According to hybrid DFT (HSE06), In<sub>3</sub>GaAsSb<sub>3</sub> (R3m, #160) has a mean atomic volume of 31.9 Å^3/atom.
At the DFT-PBEsol level, Ni2GaSi (P4/mmm) shows a bulk resistivity × MFP, directional mean of 11.76 10⁻¹⁶ Ω m², a basal-plane resistivity scaling figure of merit (ρ<sub>0λ</sub>) of 10.14 10⁻¹⁶ Ω m², a ρλ product along [001] of 17.28 10⁻¹⁶ Ω m², a Poisson's ratio from the Hill-averaged bulk and shear moduli of 0.370, an aggregate compressional wave velocity V<sub>P</sub> of 5.583 km/s and a S-wave velocity of the polycrystalline material of 2.538 km/s.
According to DFT (LDA), CdZn4S4Se (R3m) has a calculated smallest direct gap of 0.656 eV.
According to r²SCAN-L, MgNbCo<sub>2</sub> (P4/mmm, #123) has a heat of formation of -0.11 eV/atom.
According to DFT (r2SCAN), Pb<sub>2</sub>SiC (P3m1, #156) has a mean atomic volume of 21.3 Å^3/atom.
At the evGW@r²SCAN level, MgZn<sub>5</sub>Se<sub>6</sub> (P3m1, #156) (lattice fixed to that of MgZn<sub>5</sub>S<sub>6</sub>) shows a calculated E<sub>g</sub> of 3.84 eV.
At the DFT (r2SCAN) level, Sc<sub>3</sub>InGaN<sub>5</sub> (Imm2, #44) shows a mass density of 5.739 g/cm³, an average nearest-neighbor distance of 2.194 angstrom, a unit-cell parameter a of 3.175 angstrom, a lattice parameter b of 4.520 angstrom, a unit-cell edge length c of 15.70 angstrom and a Ga-site bond length averaged over the 6 nearest neighbours of 2.202 angstrom.
At the DFT-PBEsol level, K<sub>2</sub>Ba<sub>2</sub>BiSb (P-4m2, #115) (superlattice with a 1 + 1 repeat) (remark: doubtful) shows a static dielectric constant κ of 10.0.